compound & space group & functional & result \\
\hline
K2TcI2Br4 & C2/m, #12 & r2SCAN+rVV10 & spacing between the uppermost valence band and the next one of like spin 0.00 eV \\
K3V(PO4)2 & P-3m1, #164 & r2SCAN+U & spacing between the uppermost valence band and the next one of like spin 0.13 eV \\
RbMnAlTe3 & Cmcm & r2SCAN+rVV10 & spacing between the uppermost valence band and the next one of like spin 0.69 eV \\
Na2Ag(CO3)2 & P21/c, #14 & r²SCAN & spacing between the uppermost valence band and the next one of like spin 0.09 eV \\
RbPb2CeBr8 & P2/m & r2SCAN+U & spacing between the uppermost valence band and the next one of like spin 0.78 eV; splitting between the highest spin-up and highest spin-down valence states 0.78 eV \\
Ba4Fe3Se10 & P21/c, #14 & r2SCAN+rVV10 & spacing between the uppermost valence band and the next one of like spin 0.00 eV \\
Sr2YbOsO6 & P21/c & r²SCAN & spacing between the uppermost valence band and the next one of like spin 0.10 eV \\
Na2Pb3PuSe6 & C2/m & r2SCAN+rVV10 & spacing between the uppermost valence band and the next one of like spin 0.11 eV \\
TlFeVS3 & P21/m & r²SCAN & spacing between the uppermost valence band and the next one of like spin 0.13 eV \\
Pb2Cm2O7 & Fd-3m, #227 & r²SCAN & spacing between the uppermost valence band and the next one of like spin 0.17 eV \\
NaMnInF6 & P42nm, #102 & r2SCAN+U & spacing between the uppermost valence band and the next one of like spin 0.00 eV \\
LiPbCrCl6 & P-31c, #163 & r2SCAN+U & spacing between the uppermost valence band and the next one of like spin 0.09 eV \\